First-principles data

Q: What does GGA-PBEsol give for IrTeBr [#59]?
A: The density of states N(E) averaged over approximately E_F ± 0.2 eV is 0.175 states/eV per atom.

Q: What does DFT-LDA give for tungsten vanadium selenide (W3VSe8) [#187]?
A: The net magnetization is 0.06 μB/atom.

Q: What does HSEsol give for C10H22MnN4O16P4 [#2] (at 5 GPa)?
A: The net magnetization is 0.09 μB/atom.

Task: estimate the HSE result for intermetallic MnFe2Al [#123] (remark: doubtful).
Answer: E_f -0.08 eV per atom

Q: What does N12 give for GaAl2N2As [#156] (-0.75% (10-10) biaxial strain)?
A: The density of states N(E) averaged over approximately E_F ± 0.4 eV is 0.166 states/eV per atom.

Task: estimate the HSEsol result for D022 VAl3 [I4/mmm] (+1% biaxial strain in the (110) plane).
Answer: density of states N(E) averaged over approximately E_F ± 0.2 eV 0.124 states/eV per atom

Task: estimate the HSE result for BaZn2Si2O7 [Cmcm] (+1.5% shear strain between [100] and [001]).
Answer: calculated energy band gap 5.26 eV

Task: estimate the GGA-PBEsol result for IrCo2NiAl4 [R-3m].
Answer: volume per atom 12.0 A^3/atom